Calculated properties

Within the study of adsorption in HSE06 (starting from r²SCAN's structures), the Y$_{2}$Al$_{3}$Si (0001) surface (space group #166) is found to have an adsorption energy of Cl by HSE06 of -2.318 eV.
Within the study of adsorption in HSE06 (starting from r²SCAN's structures), the NdMg$_{5}$Ni (001) surface (space group #63) is found to have an adsorption energy of Cl by HSE06 of -2.34 eV, an adsorption energy of OH by HSE06 of -1.81 eV and an adsorption energy of Cl less that of OH by HSE06 of -0.535 eV.
Within the study of adsorption in HSE06 (starting from r²SCAN's structures), the Zr$_{2}$N (100) surface (space group #136) is found to have an adsorption energy of Cl by HSE06 of -3.45 eV.
the Ti$_{2}$GaC MAX phase (10-10) surface (space group #194) was studied in the study of adsorption in HSE06 (starting from r²SCAN's structures), where its adsorption energy of Cl by HSE06 equals -2.17 eV.